Calculated properties

Formula	Symmetry	Case	Method	Remark	Result
Li₂ZnGeS₄	Pc	-	r2SCAN	-	rms vibrational amplitude of lithium along a single axis at T = 298 K 0.142 Å; rms vibrational amplitude of zinc along a single axis at T = 298 K 0.113 Å; rms vibrational amplitude of germanium along a single axis at T = 298 K 0.093 Å; rms vibrational amplitude of sulfur along a single axis at T = 298 K 0.107 Å
AuO	C2/m	-	r2SCAN+rVV10 shifted to the HSE06 gap	-	589 nm absorption coefficient due to k-conserving transitions 15 per μm
CuRhF6	R-3	at 300 K	r2SCAN	-	median phonon mean free path for heat conduction 27 nm; median group velocity of heat-carrying phonons 3.2 km s⁻¹; median τ of heat-carrying phonons 8.1 ps
Mn(SO4)2	P-1	-	r2SCAN+U+rVV10	-	E above hull 24 meV/atom; density 3.19 g/cm3
La₂AuZn₄Si₃	P-4m2	197Au Mössbauer spectrum	r2SCAN	-	Au Mössbauer ΔEQ -2.43 mm/s; EFG tensor eigenvalue Vzz for Au -22.9 ×10²¹ V/m²; gold electric field gradient (EFG) asymmetry parameter 0.00
SrMgP3O2N5	P21/c	F on O's site, site 4e at 0.28 0.55 0.45	r2SCAN with HSE06 band edges	-	luminescence band width at 300 K for capture of an electron by the defect with charge 0 0.83 eV
CsGeTaS₅	P-1	-	r2SCAN + spin-orbit coupling	The undoped crystal's own electrons and holes change the coefficient by 10 μV/K or more up to 10¹⁸ per cm³ at 900 K, and the second set's often at heavier doping and lower temperature too. Those values hang on the gap, and on giving electrons and holes the same relaxation time. r2SCAN usually makes a gap too narrow. HSE06 gives these bands a gap of 1.70 eV	undoped Seebeck coefficient along the second-best conducting direction at 600 K -9 uV/K; undoped Seebeck coefficient along the second-best conducting direction at 900 K -29 uV/K
Y₃IrTe₂	Immm	-	r2SCAN+rVV10	-	volume 27 Å3/atom
RuAl(110)/ML PbI₂ junction	-	-	r2SCAN+rVV10 with HSE06 band edges	the sheet didn't stay whole; this method failed a lab check: a barrier's change between two contacts, against spectra	n-type Schottky barrier 0.38 eV
SiC(110) (F-43m)/β-PbF₂(110) junction	-	-	r2SCAN+rVV10 with HSE06 band edges	this method missed its lab check	conduction-band edge of the film above that of the substrate 0.36 eV
FeZnGe₄	I4/mcm	-	r2SCAN + spin-orbit coupling	-	magnetocrystalline anisotropy constant 0.17 MJ/m³; magneto-crystalline anisotropy energy E_MCA 0.098 meV per magnetic atom
sperrylite (platinum diarsenide)	-	r²SCAN-relaxed geometry	G0W0@r2SCAN	-	calculated smallest direct gap 1.23 eV
rubidium vanadyl phosphate	P2₁2₁2₁	calculated at 300 K	r2SCAN+U	-	κL 1.3 W/mK; isotope-pure lattice thermal conductivity (LTC) 1.3 W/mK; κph with boundary scattering for 100 nm grains 1.1 W/mK; lattice thermal diffusivity 0.70 mm²/s; heat-capacity-weighted anharmonic linewidth-to-frequency ratio in percent 2.2
Ba₃BiHf₂O₉	P-3m1	-	r2SCAN	-	in-plane (ab) electron effective mass 13 m_e; electron effective mass along the c axis 16 m_e
Ba₃SrO₄	Cmmm	F on the O site, Wyckoff position 4i (0, 0.26, 0), at the chemical potential limit that most favours the defect	r2SCAN with HSE06 band edges	further charges may be stable	formation energy E_f of the defect with charge 0 for a Fermi level at the top of the valence band 0.33 eV
MgCo₄Zn₈	I4/mmm	-	r2SCAN + spin-orbit coupling	-	magnetocrystalline anisotropy constant -0.11 MJ/m³; magneto-crystalline anisotropy energy E_MCA -0.031 meV per magnetic atom
Mn₂GeS₄	Pnma	-	r2SCAN + spin-orbit coupling	-	magnetocrystalline anisotropy constant 0.0019 MJ/m³; magneto-crystalline anisotropy energy E_MCA 0.0009 meV per magnetic atom
Mo₀.₅W₀.₅Te₂/BiTeI heterobilayer	-	-	r2SCAN+rVV10	unreliable, as it has next to no gap	interfacial dipole step ΔV -0.031 eV
Sc₂GeSe₄	Fd-3m	Ga on the Ge site	DD-RSH-CAM	further charges may be stable	E(+/−) - E_VBM 0.83 eV; E_CBM - E(+/−) 0.44 eV
Fr3BiF7	Cm	-	r2SCAN	-	calculated energy gap 0.5 eV
ScGa3N4	Cm	interstitial N, in the growth that favours it most	r2SCAN with HSE06 band edges	-	formation energy E_f of the defect with charge +2 for a Fermi level at the top of the valence band 1.31 eV
Fe₆NiRh₅	Immm	-	r2SCAN + spin-orbit coupling	-	magnetocrystalline anisotropy constant 0.028 MJ/m³; magneto-crystalline anisotropy energy E_MCA 0.0039 meV per magnetic atom
Te2SO7	Pmn21	Ta on Te's site, in the growth that favours it most	r2SCAN+rVV10 with HSE06 band edges	further charges may be stable; The perfect crystal gains by a distortion that a defect or a carrier set off in another calculation, so it is probably unstable at 0 K, and these numbers are for the undistorted form	defect formation energy E^f for a mid-gap Fermi level 0.33 eV
Au₂NpBr₆	C2/c	-	r2SCAN+rVV10	-	absolute difference between majority- and minority-spin VBM energies 0.03 eV; spin splitting between the conduction band edges 0.90 eV